Task: estimate the HSE06 result for the Ni_Al defect in CaTi2O4-type MgAl₂O₄ (1 of 20 replaced).
Answer: substitutional energy 5.25 eV

Q: What does PBEsol give for the Hf_Pt defect in 1T-PtTe₂ (1 of 9 replaced)?
A: The substitutional energy is 0.14 eV.

Q: What does PBEsol give for the N_O defect (site 1 of 4) in HfW₂RuO₈ (space group Cmm2, no. 35) (1 of 16 replaced)?
A: The substitutional energy is 2.62 eV.

Q: What does PBEsol give for Cu substituting for Pt in L12 Pt3In (space group Pm-3m) (1 in 24)?
A: The substitutional energy is 0.14 eV.

Task: estimate the r2SCAN+rVV10 result for the Ni_Fe defect in FeCo₂AlC (space group P2/m, no. 10) (1 of 6 replaced) (remark: doubtful: it includes the strain energy of another functional's geometry).
Answer: substitutional energy -0.50 eV

Task: estimate the r2SCAN+SOC result for the Hg_Zn defect (next to 4 Ta and 8 Zn) in TaCuZn₂ (space group P4mm, no. 99) (1 of 16 replaced).
Answer: substitutional energy 0.60 eV

Q: What does r2SCAN give for the Te_As defect (site 6 of 6) in ordered GaP₀.₂₅As₀.₇₅ (space group Cm, no. 8) (1 of 12 replaced) (remark: doubtful)?
A: The substitutional energy is 1.37 eV.

Q: What does PET-MAD-S 1.6 (machine-learned potential) give for the Ta_Hf defect in HfCrSi (space group Pnma, no. 62) (1 of 8 replaced)?
A: The substitutional energy is 0.38 eV.